With LAK on r2SCAN geometries, we obtain for a Zn atom (bonded to 3 O and 1 H; to 4 O without the defect; 1.94 Å from the defect) at an O vacancy holding one H (charge -1; as H on metal; the missing O was bonded to 4 Zn; nearest metals Zn at 1.7 Å, Zn at 1.7 Å, Zn at 1.9 Å, Zn at 2.3 Å and Zn at 3.2 Å) in amorphous In-Zn-O with In:Zn = 1:2 (remark: such values missed their lab check; a learned potential made the glass; it may ionize in a larger cell; metals trap two of the electrons, and in HSE06 such forms are almost never as stable as charge +1) a ⁶⁷Zn C_Q of -20.0 MHz.
With binary-encounter-Bethe (BEB) theory on G0W0 levels//ωB97X-D3(BJ), we obtain for gaseous InCl(NH2)2 (name: diamidochloroindium) (remark: not checked against measurements) an electron-impact ionization rate constant (Maxwellian EEDF, T$_{e}$ = 2 eV) of 3.6e-16 m³/s, an electron-impact ionization rate constant (Maxwellian EEDF, T$_{e}$ = 3 eV) of 3e-15 m³/s, an electron-impact ionization rate constant (Maxwellian EEDF, T$_{e}$ = 5 eV) of 1.9e-14 m³/s and an electron-impact ionization rate constant (Maxwellian EEDF, T$_{e}$ = 10 eV) of 9.4e-14 m³/s.
With LAK on r2SCAN geometries, we obtain for an O atom (bonded to 1 Ga and 2 Zn; 2.92 Å from the defect) at interstitial H (charge -1; as H on metal; nearest metals Zn at 1.6 Å, Zn at 1.7 Å, Zn at 2.8 Å, Zn at 2.8 Å and Ga at 2.9 Å) in non-crystalline In–Ga–Zn oxide with [In]:[Ga]:[Zn] = 1:3:6 (remark: such values missed their lab check; a learned potential made the glass; usually not the lowest form at this charge; includes a lasting rearrangement of the glass) a ¹⁷O quadrupole coupling C_Q (eQV_zz/h) of 3.23 MHz.
Calculations on a Cl atom (bonded to Hf; Cl-Hf 2.37 Å; one of 2 alike) of intact adsorbed HfCl4 on unpassivated Si(111) surface in the 2×2 adatom–rest-atom structure (surface concentration Γ = 0.65 nm⁻²) with PBEsol ΔSCF on r2SCAN+rVV10 geometries (remark: not checked against measurements; the real surface's full reconstruction is left out; partly dissociated, with a bond stretched by over 18%; at best metastable, as a reacted form is lower) yield a Cl 2p3/2 binding energy shift relative to Cl bonded to Hf in gas-phase HfCl$_{4}$ of -2.61 eV.
With r2SCAN, we obtain for the S-decorated V_O near the interface between the (100) face of orthorhombic Hf$_{0.5}$Zr$_{0.5}$O$_{2}$ and amorphous SiO$_{2}$ (in orthorhombic Hf$_{0.5}$Zr$_{0.5}$O$_{2}$, 0.7 Å from interface 1) (remark: one site in one model; a metastable level in HSE06; the same calculation in HSE06 missed its lab check) an E$_{t}$ − E$_{V}$ (+2/+1, o-Hf$_{0.5}$Zr$_{0.5}$O$_{2}$) of 2.02 eV and an E$_{t}$ − E$_{V}$ (+1/0, o-Hf$_{0.5}$Zr$_{0.5}$O$_{2}$) of 1.34 eV.
Calculations on Ta at the Σ19 symmetric tilt GB in fcc Cu with boundary plane (331) and tilt axis [1$\bar{1}$0] (replacing Cu, 0.9 solute atoms per nm²) with r2SCAN yield a minimum Ta-Cu internuclear distance of 2.58 Å, a Bader charge of the Ta solute of 1.19 e and a segregation-induced normal expansion of the grain boundary, relative to the undecorated boundary of 0.03 Å.
With RPBE//r2SCAN+rVV10, we obtain for a neutral Si atom on Sb's site in clean (110) face of InSb (surface cell area 1.80 nm²) (remark: r2SCAN+rVV10 missed its lab check) a ΔE$_{seg}$(L6→L1, the top layer), negative for favourable segregation of 0.55 eV, a ΔE$_{seg}$(L6→L2), negative for favourable segregation of 0.06 eV, a ΔE$_{seg}$ from layer 6 to layer 3, negative when the atom prefers layer 3 of 0.09 eV and a layer-6-to-layer-4 segregation energy, negative values favour segregation of 0.01 eV.
Calculations on an H atom (neighbours Zn at 1.62 Å (which has 3 O), In at 2.07 Å (5 O); nearest O at 2.64 and 2.76 Å) at an O vacancy holding one H (charge -1; as H on metal; the missing O was bonded to 1 In, 1 Ga and 2 Zn; nearest metals Ga at 2.0 Å, Zn at 2.1 Å, Zn at 2.1 Å, In at 2.5 Å and Ga at 3.3 Å) in non-crystalline In–Ga–Zn oxide with [In]:[Ga]:[Zn] = 3:1:2 with r2SCAN (remark: such values missed their lab check, which had only other elements; a learned potential made the glass; it may ionize in a larger cell; metals trap two of the electrons, and in HSE06 such forms are almost never as stable as charge +1) yield an electric quadrupole coupling constant C_Q of the ²H nucleus of 0.067 MHz and an EFG asymmetry parameter η of 0.15.
With harmonic transition-state theory on RPBE//rev-vdW-DF2, we obtain for the reaction HI* → H* + I* on Ir(111) precovered with 7.8 CO per nm² (1.03 nm² cell) (remark: the layer rearranges into a higher form than its reference, and a lower one may exist; an adsorbed state may be short-lived; the saddle is mainly another motion than the bond's breaking; the reactant is unbound in this method, so this means little) a log10 k$_{fwd}$ (s⁻¹) at 200 °C of 11.2, a log10 k$_{fwd}$ (s⁻¹) at 300 °C of 11.4 and a log10 k$_{fwd}$ (s⁻¹) at 400 °C of 11.6.
Calculations on vacancy-mediated vanadium diffusion in cubic IrAl (Pm$\bar{3}$m) (substitutional on the Ir site, paired with V_Ir) with r2SCAN (remark: this method missed its lab check; the ideal crystal is unstable in this method; an upper bound) yield an extrinsic diffusion activation energy (fixed vacancy concentration) of 5.15 eV.
Calculations on Li/Ga co-substituted ZnO in the layered hexagonal phase, kept flat, with cation-site fractions of 16.7% and 16.7%, respectively (zero stress, one Zn$_{32}$Li$_{8}$Ga$_{8}$O$_{48}$ special quasirandom structure (SQS)) with PBEsol (remark: not checked against measurements) yield an a-axis length of 3.407 Å and a lattice constant c of 4.380 Å.
Calculations on rutile TiO2 with 1 Ga for Ti and 1 Sb for Ti in 16 formula units (lowest arrangement found, stress-free, space group Fmm2, the ideal rutile cell's axes a ≤ b) with PBEsol on r2SCAN+rVV10 geometries (remark: not checked against measurements) yield an a-axis Born effective charge averaged over the Ti atoms of 6.06 e, an average Born dynamical charge of Ti along b of 6.06 e, an average dynamical effective charge of titanium in the c direction of 7.49 e, an a-axis Born effective charge averaged over the Sb atoms of 5.86 e, an average Born dynamical charge of Sb along b of 5.86 e and an average dynamical effective charge of antimony in the c direction of 5.47 e.
Calculations on MoO$_{2}$I$_{2}$(ads) on B-precovered Mo(321) with an B areal density of 16.2 × 10^14 cm⁻² (1.11 nm² surface supercell) with r2SCAN+rVV10//rev-vdW-DF2 (remark: the same calculation in rev-vdW-DF2 missed its lab check on clean surfaces; it may split as it lands; the search may have missed a lower arrangement of the layer) yield an adsorption energy (negative values indicate binding) of -3.91 eV.
With LAK on r2SCAN geometries, we obtain for a Zn atom (bonded to 4 O; 2.98 Å from the defect) at an O vacancy holding two H (charge 0; as two H on metals; the missing O was bonded to 3 In and 1 Zn; nearest metals In at 2.1 Å, In at 2.1 Å, Zn at 2.3 Å, In at 2.5 Å and Zn at 2.9 Å) in non-crystalline In–Ga–Zn oxide with [In]:[Ga]:[Zn] = 3:1:1 (remark: such values missed their lab check; a learned potential made the glass) a ⁶⁷Zn C_Q of 18.3 MHz.
With r2SCAN, we obtain for Ag at the Mo(110)/Si-terminated 3C-SiC(111) coincidence interface (solute coverage 1 atom per 0.84 nm², 6:5 coincidence cell, 19.5° rotation, SiC strained 2.3% and 0.2%) (remark: this method missed its lab check; an idealized interface, with no sites tried inside the SiC; includes a transfer of charge that parted faces wouldn't have) a ΔW$_{sep}$ per solute atom (Rice-Wang), solute on the SiC fracture surface, negative for embrittlement of -0.96 eV and a shift in the work of separation per unit interface area due to segregation, for cleavage leaving the solute on SiC of -0.18 J/m².
Calculations on Ge replacing Y adjacent to Si replacing Y in bixbyite Y$_{2}$O$_{3}$ (charge +2, C1 symmetry, local vibrational mode: the 3rd highest of 4 found about its light atoms) with r2SCAN (remark: its lab check passed, but had no case like this) yield a Δω$_{harm}$ (²⁸Si→³⁰Si at defect Si) of -10.6 cm-1 and a ¹⁶O → ¹⁸O isotope shift of the harmonic frequency for an O atom 1.69 Å from the defect Si atom of -15.9 cm-1.
Calculations on the reaction O-SiH2I* + H2O2 → O-SiHI(OH)* + H2O (oxidant's insertion; following O-H* + SiH2I2 → O-SiH2I* + HI; the grafted Si is bonded to one O of the surface) on α-cristobalite SiO$_{2}$(101) at a hydroxyl coverage of 4.9 nm⁻² (one OH per silanol Si) (1.63 nm² surface cell) with rev-vdW-DF2//r2SCAN+rVV10 (remark: not checked against measurements) yield a reactant adsorption energy (negative if bound) of -0.68 eV.
Calculations on the Ir(111)/Si-terminated 3C-SiC(111) coincidence interface containing Zr (solute coverage 1 atom per 0.77 nm², 4:3 coincidence cell, 30° rotation, SiC strained 1.9% and 1.9%) with PBEsol (remark: the same calculation in r2SCAN missed its lab check; an idealized interface, with no sites tried inside the SiC; the conductor would break within itself first) yield a solute-induced change in the work of separation per solute atom in the Rice-Wang model, solute on the Ir side after fracture (negative = embrittling) of 0.29 eV.
Calculations on Bi on S's site in wurtzite CdS (P63mc) (with the pure elements as reservoirs) with rev-vdW-DF2 with HSE06 band edges (remark: not checked against measurements) yield a formation energy for E$_{F}$ in the middle of the band gap of 3.23 eV and a most stable charge state with the Fermi level at midgap of 0.00 e.
With r2SCAN with semicore states, we obtain for a Ga atom (bonded to 4 O at 1.83 to 1.91 Å) (the higher in coupling of 2 such) in amorphous In-Ga-O with In:Ga = 1:5 (undefected host, quenched structure no. 5) (remark: such values missed their lab check; a learned potential made the glass) a ⁷¹Ga quadrupole coupling constant (C_Q) of 18.0 MHz.
With r2SCAN ΔSCF on r2SCAN+rVV10 geometries, we obtain for a Cl atom (bonded to Hf of the surface) of reacted SiCl4 (split into Cl3Si (on Hf and O) and Cl (on Hf)) on fluorinated monoclinic HfO$_{2}$(001) surface with 7.6 bridging F atoms per nm² (surface concentration Γ = 0.95 nm⁻²) (remark: its lab check passed, but had no case like this; one of several forms of this termination; the surface is metastable, as it has a lower form; other products may be lower) a Cl 2p3/2 core-level binding energy (CLBE, from the surface's pre-adsorption vacuum level, aligned to one measured peak) of 203.65 eV.
With r2SCAN, we obtain for interstitial Ta in alpha-Al$_{2}$O$_{3}$ (R$\bar{3}$c) (lowest-energy state along the hop path) (remark: a rival form or path lies close; the supercell may bias an open shell's anisotropy; not checked against measurements) a lowest of the three principal elastic dipole components, charge +2, Fermi level pinned to the VBM (positive = lattice dilation) of 30.2 eV, an intermediate principal value of the elastic dipole tensor (positive = expansive) for charge state +2, Fermi level at the VBM of 33.1 eV and a most positive principal value of the elastic dipole tensor for charge state +2, Fermi level pinned at the VBM (positive for an expansive defect) of 50.0 eV.
With LAK with a full core hole on r2SCAN geometries, we obtain for an O atom (neighbours Ga at 1.88 Å (which has 4 O), Zn at 1.93 Å (4 O), Zn at 2.00 Å (4 O), In at 2.39 Å (6 O)) in non-crystalline In–Ga–Zn oxide with [In]:[Ga]:[Zn] = 4:1:1 (defect-free quenched configuration #7, spectral broadening 1 eV, measured ZnO peak used as the energy calibration standard) (remark: such values missed their lab check; a learned potential made the glass) an onset energy of the oxygen K-edge NEXAFS spectrum at the 0.25 Mb level of 532.37 eV, an O K-edge absorption centroid position in the 528–548 eV window of 538.51 eV, a location of the 1st of 4 maxima in the O K-edge absorption cross-section of 534.5 eV, an energy of the 2nd of 4 peaks in the O K-edge XANES of 536.7 eV, a position of the 3rd of 4 oxygen K-edge X-ray absorption peaks of 540.2 eV and a X-ray absorption peak energy E$_{p}$ (O K edge, 4th of 4 peaks) of 544.9 eV.
With r2SCAN+rVV10, we obtain for an O atom (in C4H10GaO3; bonded to 2 O; accepting an H bond from O) of the adsorbed product of the step O-GaEt2* + O3 → O-GaEt(CH2CH2-OOOH)* (earlier: GaEt3 binds at O-H and loses Et as C2H6) on (010)-oriented β-Ga$_{2}$O$_{3}$ with a hydroxylated surface (terminal OH: 5.8 × 10¹⁴ cm⁻², bridging OH: 5.8 × 10¹⁴ cm⁻²) (surface concentration Γ = 0.73 nm⁻²) (remark: the product may have lower forms) a shortest O–O bond length of 1.41 Å, a maximum bond distance r$_{max}$(O–O) of 1.46 Å, an acceptor···H separation in the H bond accepted from O–H of 1.91 Å and a vertical distance above the highest heavy atom of the adsorbate-free surface of 0.7 Å.
Calculations on a self-supporting film (orientation (10$\bar{1}$0), thickness 0.42 nm) of trigonal Ni$_{2}$Al$_{3}$ (P$\bar{3}$m1) (4-layer slab, Al-terminated on both sides) with RPBE on rescaled r2SCAN geometries (remark: not checked against measurements) yield an E − E$_{bulk}$ per atom (0 K, μ of excess atoms set to that of metallic Al) of 0.545 eV/atom and an excess energy normalised by nominal surface area (T = 0 K, extra atoms referred to aluminum metal) of 1.30 J/m².
With DD-r2SCAN, we obtain for Ge on Al's site next to a vacancy of N in wurtzite AlN (P63mc) (net spin 1 μB at charge -1 and 0 μB at charge -2, in a metastable form at charge -1) (remark: one charge is never the lowest (negative U); a lower electronic state was found; such barriers missed their lab check, and real ones can be far lower) a classical barrier for electron capture at charge state -1 (configuration-coordinate diagram) of 0.26 eV and a ΔE$_{b}$ for e⁻ capture (Marcus), initial charge state -1 of 0.21 eV.
With r2SCAN, we obtain for Al replacing Zr adjacent to Ta replacing Hf in HfZrO$_{4}$ (Pc) (ferroelectric orthorhombic phase with alternating (001) planes of Hf and Zr, q = -2) (remark: such values missed their lab check) an initial-state O 1s core-level binding energy shift relative to the pristine crystal for an atom 3.0 Å from the defect center (2nd highest value among 3 inequivalent site types at that distance) of -0.45 eV, an initial-state O 1s core-level binding-energy shift relative to the perfect crystal (single atom 3.0 Å from the defect center, highest value among 3 inequivalent sites at that distance) of -0.03 eV, an initial-state O 1s ΔBE referenced to the defect-free host (1 atom, distance to defect center 3.2 Å, algebraic minimum over 2 nonequivalent sites at that distance) of -0.55 eV, an initial-state O 1s core-level shift (CLS, binding-energy scale) from pristine bulk for one atom in the shell 3.2 Å from the defect center, higher in value of the shell's 2 site classes of -0.08 eV, an initial-state ΔBE(O 1s) vs. defect-free crystal (single atom at r = 3.8 Å from defect center) of -0.34 eV and an initial-state ΔBE(O 1s) vs. defect-free crystal (single atom at r = 3.9 Å from defect center) of -0.03 eV.
Calculations on the reaction SiHI2* → SiI2* + H* on Si-terminated Mo3Si(110) precovered with 14.8 F per nm² (1.35 nm² cell) with r2SCAN+rVV10//rev-vdW-DF2 (remark: the same calculation in rev-vdW-DF2 missed its lab check on clean surfaces' barriers; the surface itself rearranges; the layer rearranges into a higher form than its reference, and a lower one may exist; the layer has a lower arrangement that the search missed; may include a further rebuilding of the surface) yield an E$_{TS}$ − E$_{IS}$, with the adsorbed reactant as initial state of 0.40 eV.
With PBEsol, we obtain for P42/nmc tetragonal Hf$_{0.5}$Zr$_{0.5}$O$_{2}$ containing 9.38% lanthanum and 9.38% vanadium on the metal sites (zero stress, one Hf$_{13}$Zr$_{13}$La$_{3}$V$_{3}$O$_{64}$ special quasirandom structure (SQS)) (remark: the same calculation in r2SCAN+rVV10 missed its lab check; the tetragonal cell is distorted, and is tetragonal only on average) a tr(ε^S)/3 (static, relative) of 36.4, a minimum principal static dielectric constant (clamped, constant strain) of 26.2, a median principal value of the static relative permittivity tensor, constant strain of 37.8 and an ε$_{max}$^S (static, largest principal value) of 45.1.
Calculations on Ga replacing Ti in tetragonal Ti$_{2}$N (P4$_{2}$/mnm) with optB86b-vdW on r2SCAN geometries (remark: not checked against measurements) yield a heat of solution of gallium (references: bulk Ga and bulk Ti) of 3.10 eV.
Calculations on gaseous MoCl5(thf)⁻ (triplet, anion of: pentachloro(tetrahydrofuran)molybdenum) with ωB97X-D3(BJ) yield a q$_{Hirshfeld}$(Mo) of 0.53 e, a least positive chlorine partial atomic charge (Hirshfeld) of -0.37 e, a most positive Hirshfeld charge on a single Cl atom of -0.25 e, a Hirshfeld charge on the tetrahydrofuran ligand of 0.07 e, a Hirshfeld spin on Mo of 1.63 and a lowest Hirshfeld spin population on a single Cl atom of 0.04.
Calculations on the dissociation of adsorbed CH$_{2}$CCC to adsorbed CHCCC and H on Sc/Si-terminated ScSi(010) (unit cell with c < a < b) with harmonic transition-state theory on rev-vdW-DF2 (remark: this method missed its lab check on barriers) yield a log10 k$_{fwd}$ (s⁻¹) at 200 °C of 3.2, a log10 k$_{fwd}$ (s⁻¹) at 300 °C of 4.9, a log10 k$_{fwd}$ (s⁻¹) at 400 °C of 6.2 and a 300 °C reverse rate constant per site at unit coverages, log10(k/s⁻¹) of 7.2.